Computed values

According to HSE06, the Ca(Si) defect in 4H-carborundum (4H polytype, charge -1, spin 1/2, on the quasi-cubic site of Si, about Cs symmetry, nucleus: Si with 4 C at 1.87 to 1.89 Å, 3.21 Å from the atom with the most spin) (remark: rough, as it's sensitive to the k-mesh; the isotropic part lacks core polarization) has a ²⁹Si isotropic hf coupling (A_xx + A_yy + A_zz)/3 of -5.46 MHz and a ²⁹Si anisotropic hyperfine parameter b (with A∥ = a + 2b) of -0.73 MHz. According to DD-PBE0 on HSE06 geometries, Fe on Hf's site in HfSiO4 [I41/amd] (charge 0, spin 3, about C1 symmetry, nucleus: Si with 4 O at 1.59 to 1.67 Å, 3.28 Å from the atom with the most spin) (remark: the ground state is unsure; the isotropic part lacks core polarization) has a ²⁹Si isotropic hf coupling (A_xx + A_yy + A_zz)/3 of 4.53 MHz and a ²⁹Si anisotropic hyperfine parameter b (with A∥ = a + 2b) of -0.32 MHz. At the DD-PBE0 on HSE06 geometries level, Bi on Si's site next to Zn on Si's site in diamond cubic Si [Fd-3m] (charge 0, spin 1/2, about Cs symmetry, nucleus: Si with 4 Si at 2.36 Å, 3.75 Å from the atom with the most spin, mean of 2 alike) (remark: probably depends on the cell's size; the isotropic part lacks core polarization) shows a ²⁹Si isotropic hf coupling (A_xx + A_yy + A_zz)/3 of -7.75 MHz and a ²⁹Si anisotropic hyperfine parameter b (with A∥ = a + 2b) of -3.93 MHz.